Simulation summary

Langmuir–Hinshelwood step CH3OH* + F* → CH3O* + HF* on the (0001) surface of Ru precovered with 11.8 F per nm², 1.02 nm² cell | harmonic transition-state theory on rev-vdW-DF2 (remark: this method missed its lab check on clean surfaces' barriers; an adsorbed state may be short-lived; only an estimate, as no saddle converged) | log10 of the reverse rate constant in s⁻¹ at 300 °C, per site at unit coverages 2.7
perovskite superlattice with BaTiO3 and CaTiO3 layered parallel to the (111) plane, 3 and 1 cation planes in turn, stress-free, space group P1 | PBEsol (remark: not checked against measurements) | computed Eg 2.00 eV
amorphous InZnO_x (In/Zn = 2/1), O atom (neighbours In at 2.09 Å (which has 4 O), In at 2.15 Å (6 O), In at 2.16 Å (3 O); 2.3 Å from the defect) at an O vacancy (charge 0; the missing O was bonded to 2 In and 2 Zn; nearest metals In at 1.7 Å, Zn at 2.2 Å, In at 2.4 Å, Zn at 2.6 Å and Zn at 3.3 Å) | LAK with a full core hole on r2SCAN geometries (remark: such values missed their lab check; a learned potential made the glass) | O K-edge absorption onset shift relative to the same atom without the defect -0.59 eV | O K-edge XAS centroid shift vs. the same atom in the defect-free structure -0.12 eV
gas-phase dissociative ionization e⁻ + InCl2(hmds) → InCl(hmds) + Cl⁺ + 2 e⁻, hmds: bis(trimethylsilyl)amido | r2SCAN-D4//ωB97X-D3(BJ) (remark: not checked against measurements) | thermodynamic energy threshold E_thr at 0 K 16.84 eV
hexagonal La2O3 (P-3m1), N on O's site next to Si on La's site, in its lowest form at each charge | r²SCAN (remark: not checked against measurements) | P_min (q = 0), lowest principal value of the elastic dipole tensor Pij (P > 0 for expansion) -10.3 eV | intermediate principal elastic dipole component, charge 0 (sign convention: positive = expansive) -9.6 eV | P1 in the 0 charge state (elastic dipole principal values ordered P1 ≥ P2 ≥ P3, positive for dilatation of the crystal) 2.2 eV
CHOH on Rh(211) in the presence of preadsorbed Cp (1.7 × 10¹⁴ cm⁻²), 1.78 nm² cell | rev-vdW-DF2 (remark: this method missed its lab check on clean surfaces; the search may have missed a lower arrangement of the layer) | formation energy referenced to gas-phase CH4, H2O and H2 0.70 eV
individual Zn atom on an uncovered ZrN(100) substrate | transition-state theory on r2SCAN+rVV10 (remark: this method missed its lab check on barriers; the program warned about an electronic state) | hop frequency per pathway in the easiest direction at 25 °C 4.8e+08 s⁻¹ | hop frequency per pathway in the easiest direction at 100 °C 2.6e+09 s⁻¹ | hop frequency per pathway in the easiest direction at 250 °C 1.8e+10 s⁻¹ | hop frequency per pathway in the easiest direction at 400 °C 5.1e+10 s⁻¹
amorphous In-Zn oxide (In:Zn = 5:1), In atom (bonded to 5 O and 1 H; to 6 O without the defect; 2.13 Å from the defect) at an O vacancy with one H 3.4 Å away (charge -1; as H on metal; the missing O was bonded to 3 In and 1 Zn; the metals nearest to the vacant site are In at 1.7 Å, In at 2.0 Å, In at 2.4 Å, In at 2.5 Å and Zn at 3.7 Å) | r²SCAN (remark: not checked against measurements; a learned potential made the glass; the structure isn't a minimum in HSE06; it may ionize in a larger cell; metals trap two of the electrons, and in HSE06 such forms are almost never as stable as charge +1; without the cell's charged background, about 0.2 eV higher per unit of positive charge; with the core hole its sign may differ) | initial-state In 1s core-level binding energy shift relative to the In average in the defect-free film 0.47 eV | initial-state contribution to the In 1s binding energy shift, referenced to the same atom with no defect present 0.41 eV
a free-standing (110) film of 6 cation layers cut from rutile (P42/mnm) TiO2, 2×1 cell, bare, doped with 1 Ca for Ti and 1 O vacancy per 38 Å² cell, dopants in the second cation layer | one-shot HSE06 on r2SCAN+rVV10 orbitals and geometries (remark: not checked against measurements; includes a move of the O vacancy to the surface; the k-mesh can miss a band edge) | ionization energy (IE) on the side nearer the dopant atoms 8.02 eV | ionisation potential of the surface furthest from the dopants 8.32 eV
Ti3SiC2 (titanium silicon carbide) (#194), Zr diffusion via vacancies, on Si's site, paired with a vacancy of Si | r²SCAN (remark: not checked against measurements; activation energies built on it missed their lab check) | Em in the (001) plane 1.08 eV | highest saddle-point energy for solute jumps, relative to the most stable solute–vacancy pair 1.08 eV
Ir interstitial in amorphous SiBCN with an H content of 8%, Fermi level at mid-gap | r²SCAN (remark: not checked against measurements; the glass is a bond-switching model; no lower charge was tried; the guest binds to a flaw of the glass in some cells) | lowest-energy charge state -1 e
clean c-TaN(100) with a distorted structure, Ga atom (bonded to 3 C, and to N of the surface) of intact adsorbed GaEt3, coverage 0.65 per nm² | RPBE ΔSCF on r2SCAN+rVV10 geometries (remark: not checked against measurements; the thin slab distorts; the surface is metastable, as it has a lower form; the slab is probably too thin, so it may be 0.4 eV off) | ΔBE Ga 2p3/2 + φ (ref. Ga bonded to 3 C in gaseous GaEt3, φ of the adsorbate-free surface) -2.41 eV